First-principles data

Calculations on a surface Zr atom (bonded to 6 O, and to S of the adsorbate; 1.1 Å below the adsorbate-free surface's top heavy atom) beside intact adsorbed BuSH on clean monoclinic ZrO2(-111) surface (coverage 0.75 per nm²) with r2SCAN on r2SCAN+rVV10 geometries (remark: at best metastable, as a reacted form is lower) yield a Bader charge of Zr (ground state) of 2.62 e and a Bader charge of Zr (with the core hole, counting its charge) of 2.63 e.